Simulation summary

| compound | symmetry | system | functional | calculated band gap [eV] |
|---|---|---|---|---|
| W2Mo13 | P-1 | (001) surface, 12.8 Å film | r2SCAN meta-GGA | 0.0 |